- In3GaTeSe3 [#156], biaxially strained by -1.2% in the (0001) plane: PBE+D3(BJ) directionally averaged hole effective mass (harmonic mean) 0.143 mₑ, elastic strain energy 2.204 meV/atom, average in-plane normal stress (+ tensile, − compressive) -0.986 GPa
- SnSiC2 [#186]: GGA-PBE directionally averaged hole effective mass (harmonic mean) 0.470 mₑ, G_VRH 113.8 GPa, isotropic Young's modulus in the Voigt–Reuss–Hill (VRH) scheme 275.4 GPa, c11 320.3 GPa, c12 85.01 GPa